First-principles data

1. beta-Ga2O3 (C2/m), P on O's site, charge 0, spin 1/2, on the O site with 3 Ga at a mean 1.91 Å, about Cs symmetry: DD-PBE0 on HSE06 geometries (remark: this charge is never the stable one) total spin-up minus spin-down population of the Ga atoms 0.08 electrons, total spin-up minus spin-down population of the O atoms 0.26 electrons, total spin-up minus spin-down population of the P atoms 0.67 electrons
2. indium gallium zinc oxide (#10), Zn-on-In antisite, Ga and Zn ordered in rows, charge +1, spin 1, on the In site with 6 O at a mean 2.19 Å, about Cs symmetry: DD-PBE0 on HSE06 geometries total spin-up minus spin-down population of the Ga atoms -0.01 electrons, total spin-up minus spin-down population of the In atoms -0.03 electrons, total spin-up minus spin-down population of the O atoms 1.93 electrons, total spin-up minus spin-down population of the Zn atoms 0.12 electrons
3. gallium(III) nitride, Ga vacancy paired with Si replacing Ga, spin-3/2 center with charge +1 and roughly C1 symmetry: r2SCAN on HSE06 geometries (remark: a state with opposed spins is lower; the ground state is unsure) total spin-up minus spin-down population of the Ga atoms -0.05 electrons, total spin-up minus spin-down population of the N atoms 3.05 electrons, total spin-up minus spin-down population of the Si atoms 0.00 electrons
4. diamond cubic Si (Fd-3m), Ga on Si's site next to Sn on Si's site, charge 0, spin 1/2, about C3v symmetry: PBEsol on HSE06 geometries (remark: probably depends on the cell's size) total spin-up minus spin-down population of the Ga atoms 0.08 electrons, total spin-up minus spin-down population of the Si atoms 0.81 electrons, total spin-up minus spin-down population of the Sn atoms 0.11 electrons